| Compound | System | Theory | Mean bond length from Mo to the ligand's phenolic O [Å] | Mean Mo–O(oxido) bond length [Å] | Mean Mo–O(hydroxido) bond length [Å] | Mean Mo–O(H2O) bond length [Å] | Number of hydrogen bonds donated to outer-sphere water molecules | H-bond count with outer waters (solute as acceptor) |
|---|---|---|---|---|---|---|---|---|
| aqueous [MoO2(C6H5O)(OH)(H2O)2] | octahedral, singlet, ligand bound by 1 phenolic O; ligand, in any protonation state: phenolate | B3LYP-D4/C-PCM with 12 explicit outer waters | 1.947 | 1.721 | 1.908 | 2.300 | 5 | 5 |